First-principles data

## electron-induced dipolar dissociation of gaseous CHClBr₂ into Br⁻ and CHClBr⁺
PBE0-D3(BJ)//ωB97X-D3(BJ) results
remark: not checked against measurements
0 K thermochemical limit for the reaction: 7.41 eV

## gas-phase dissociative electron attachment e⁻ + AlCpCl → AlCl⁻ + Cp
ωB97M-V//ωB97X-D3(BJ) results
remark: not checked against measurements
0 K thermochemical limit for the reaction: 1.44 eV

## the gas-phase dissociative ionization e⁻ + Pb(OH)2 → Pb(OH) + OH⁺ + 2 e⁻
CCSD(T)//ωB97X-D3(BJ) results
remark: not checked against measurements
0 K thermochemical limit for the reaction: 16.37 eV

## the gas-phase dissociative ionization e⁻ + SiF(OH)3 → SiF(OH)2 + OH⁺ + 2 e⁻
CCSD(T)//ωB97X-D3(BJ) results
remark: not checked against measurements
0 K thermochemical limit for the reaction: 18.87 eV